Task: estimate the MACE-MPA-0 (machine-learned potential) result for PdCuAl2 in P4/mmm.
Answer: Hill-averaged shear modulus GH 35.36 GPa, VRH-averaged elastic modulus E 97.85 GPa, elastic constant C11 221.5 GPa, elastic constant C12 63.54 GPa, elastic constant C13 134.5 GPa and elastic constant C33 153.1 GPa

Q: What does MACE-MPA-0 (machine-learned potential) give for Ni6Ga4AlSn in I4/mmm?
A: The Hill-averaged shear modulus GH is 27.67 GPa, the VRH-averaged elastic modulus E is 78.15 GPa, the elastic constant C11 is 214.7 GPa, the elastic constant C12 is 90.15 GPa, the elastic constant C13 is 142.5 GPa and the elastic constant C33 is 155.6 GPa.